{"compound": "Cd7Hg8BiO16", "space_group": "C2/m", "system": "(120) surface", "method": "r²SCAN", "work function [eV]": 3.64}
{"compound": "scandium(III) selenide", "space_group": "Fddd", "method": "r²SCAN", "mass density [g/cm^3]": 4.47, "E_compound − E_competing phases [meV/atom]": -100, "crystal binding energy relative to isolated atoms [eV atom⁻¹]": 5.10, "measured": "density = 4.55 g/cm³ (Sc2S3 type, orthorhombic, 298 K), cohesive energy = 4.91 eV per atom (heats of formation)"}
{"compound": "Al6AuY2Ge4", "space_group": "R-3m", "method": "r²SCAN", "mass density [g/cm^3]": 5.25, "E_compound − E_competing phases [meV/atom]": -1, "crystal binding energy relative to isolated atoms [eV atom⁻¹]": 4.25, "DOS at the Fermi level [per eV per atom]": 0.22}
{"compound": "ordered Sr0.5Ca0.5P", "space_group": "P-62m", "method": "DD-RSH-CAM with spin-orbit coupling", "calculated difference between the lowest direct and fundamental band gaps (E_dir − E_g) in DD-RSH-CAM [eV]": 0.67}
{"compound": "V2InN", "space_group": "P63/mmc", "system": "(10-11) surface", "method": "r²SCAN", "E_surf [J m⁻²]": 1.59}
{"compound": "RhCaSb", "space_group": "Pnma", "system": "compare: mixture", "method": "LDA against the same mixture relaxed again", "formation energy with respect to competing phases (LDA) [meV/atom]": -2}
{"compound": "ZnLiCl3", "space_group": "Cmc21", "method": "r²SCAN", "average volume per atom [Å^3/atom]": 22.5}
{"compound": "Al2Si2O7", "space_group": "C2/c", "system": "(11-1) surface", "method": "band alignment in G0W0 (on r2SCAN's bands)", "E_vac − E_VBM at the G0W0 level [eV]": 10.51, "G0W0 electron affinity of the most stable surface [eV]": 1.58}
{"compound": "MgBaO2", "space_group": "P3121", "system": "interstitial H atom", "method": "r2SCAN, against HSE06's band edges", "donor level below the CBM [eV]": 1.70, "depth of the defect's deepest level from the nearer band edge [eV]": 1.70, "acceptor level above the VBM [eV]": 3.00, "formation energy of H_i⁺ at the VBM relative to H2 gas [eV]": -1.48}
{"compound": "rhombohedral LaOF", "space_group": "R-3m", "method": "G₀W₀@r2SCAN, before the exciton", "calculated G0W0 band gap without excitonic effects [eV]": 7.10}
{"compound": "GaPr3O6", "space_group": "Cmc21", "method": "TASK", "remark": "4f levels left out", "calculated VBM–CBM gap [eV]": 5.58}
{"compound": "Sc4In2O9", "space_group": "P-3c1", "system": "interstitial P", "method": "r²SCAN", "E_b of one added P atom [eV]": -5.45, "relaxation volume Ω_rel of an interstitial phosphorus atom [Å³]": 24.5, "change in total magnetic moment of the cell on adding one P atom [Bohr magnetons]": 1}
{"compound": "C6H8N4S", "space_group": "C2/c", "system": "(100) surface", "method": "r2SCAN+rVV10", "ionization potential [eV]": 5.60}
{"compound": "ordered Sn0.125Ge0.875", "space_group": "P-43m", "system": "interstitial B atom", "method": "r²SCAN", "remark": "with the framework broken", "E_b of one added B atom [eV]": -3.20}
{"compound": "Ru2SrBa3O9", "space_group": "C2/c", "system": "(021) surface", "method": "r2SCAN+rVV10", "remark": "may be polar", "E_surf [J m⁻²]": 1.15}
{"compound": "Ir2LaB2", "space_group": "Fddd", "method": "r2SCAN+rVV10", "bulk modulus B [GPa]": 202}
{"compound": "MgP2", "space_group": "C2/c", "system": "(11-1) surface", "method": "r²SCAN", "E_surf [J m⁻²]": 0.59}
{"compound": "Ga4SiC4", "space_group": "P63mc", "method": "HSE06", "ΔH_f [eV atom⁻¹]": 0.38}
{"compound": "SnHgCu2Te2Se2", "space_group": "Fmm2", "method": "r²SCAN", "magnetic moment per atom [μB/atom]": 0.00}
{"compound": "NiHg11Mg4S16", "space_group": "Fmm2", "method": "r2SCAN+rVV10", "magnetic moment per atom [μB/atom]": 0.00}
{"compound": "Pd2SmGe2", "space_group": "I4/mmm", "method": "r²SCAN", "average volume per atom [Å^3/atom]": 18.6}
{"compound": "Bi2Ba2O5", "space_group": "P21/c", "system": "(100) surface, atoms: as cut, against: GaAs", "method": "band alignment in G0W0 (on r2SCAN's bands)", "E_vac − E_VBM at the G0W0 level [eV]": 7.06, "depth of the G0W0 quasiparticle conduction band edge below the vacuum level [eV]": 3.85, "G0W0 conduction band offset relative to GaAs [eV]": 0.32, "G₀W₀ VBO for holes coming from GaAs [eV]": 1.32, "lower of the electron and hole barriers from GaAs (G0W0) [eV]": 0.32}
{"compound": "Ti2MoPb", "space_group": "P4/mmm", "method": "LDA", "average volume per atom [Å^3/atom]": 16.9}
{"compound": "RhAg16Y15Se32", "space_group": "P1", "system": "(11-1) surface", "method": "r²SCAN", "E_surf [J m⁻²]": 0.55}